- second intermediate in the aqueous cleavage of the Si-Sb bond of SiF3-SbH2 (a cluster model of antimony-doped silicon) by F⁻, 3 further explicit waters, etchant at 1 mol/L, associative path; at this point: adduct: ωB97M-V/SMD//B3LYP-D4 Wiberg bond order between the central Si and the leaving Sb 0.76, partial charge on the central Si from IAO population analysis 1.72 e, charge of the departing Sb atom in the intrinsic atomic orbital basis -0.08 e, Wiberg bond order of the new Si–O bond 0.36
- second transition state in the aqueous oxidation of the Si-Sb bond of Si(OH)3-SbH2 (a cluster model of antimony-doped silicon) by H2O2, 3 further explicit waters, etchant at 1 mol/L, multistep oxidation; at this point: Sb-O forms, Si-Sb breaks, O-O breaks and H transfer: ωB97M-V/SMD//B3LYP-D4 Wiberg bond order between the central Si and the leaving Sb 0.61, partial charge on the central Si from IAO population analysis 1.63 e, charge of the departing Sb atom in the intrinsic atomic orbital basis 0.05 e